Simulation summary

- orthorhombic Sb2Se3 (Pnma), interstitial K: r²SCAN+rVV10 (remark: this charge state isn't settled) d_min(K–Se), q = -1 3.01 Å
- cadmoselite (cadmium selenide), Cd-site K: r²SCAN+rVV10 d_min(K–Se), q = 0 2.97 Å, off-center displacement of K (charge state 0) 0.60 Å